## TiZr$_2$MgC in P4/mmm
DFT (r2SCAN) results
product of resistivity and electron mean free path along the least favourable axis: 59.7 ×10⁻¹⁶ Ω m²